First-principles data

Task: estimate the r2SCAN+rVV10 with HSE06 band edges result for Fm-3m Al(111) on P63/mmc MoS2(0001) (remark: this method failed a lab check: a barrier's change between two metals on one substrate).
Answer: n-type barrier height 0.47 eV and p-type barrier height 0.97 eV
In experiments on Al on MoS2, the Schottky barrier for electrons is 0.007 eV (approximate, three layers thick, transistor contact).

Task: estimate the r2SCAN+rVV10 with HSE06 band edges result for a film of cubic CoGa(110) on rhombohedral AgScO2(0001) (remark: this method failed a lab check: a barrier's change between two metals on one substrate).
Answer: n-type barrier height 2.93 eV and p-type barrier height 0.59 eV

Q: What does r2SCAN+rVV10 with HSE06 band edges give for Cmc21 HfGeTe4(010) on Fm-3m SrO(100)?
A: The band offset VBM(HfGeTe4) − VBM(SrO) is 1.23 eV and the band offset CBM(HfGeTe4) − CBM(SrO) is -2.89 eV.

Task: estimate the r²SCAN result for amorphous HfSiO4 covered by Ti3Fe (remark: a learned potential made the glass).
Answer: metal work function after separation from the dielectric 3.363 eV and work of adhesion Wad for rigid separation 2.618 J m-2